| compound | symmetry | system | functional | remark | result |
|---|---|---|---|---|---|
| RbGeSbBr6 | P312 | +2% axial strain along [0001] at fixed cross-section | MS-B86bl | - | total energy per atom referenced to zero strain 0.313 meV/atom; uniaxial stress σ (positive in tension) 0.145 GPa |
| Sn4Cu | Ccce | +2% axial strain along [010] at fixed cross-section | PBEsol | doubtful | total energy per atom referenced to zero strain 3.036 meV/atom |